{"formula": "hexagonal MoSeTe", "sg": "#187", "case": "P substitutional on Te, 1 in 8", "xc": "optB88-vdW", "remark": "doubtful: it includes the strain energy of another functional's geometry", "substitution energy [eV]": 0.3}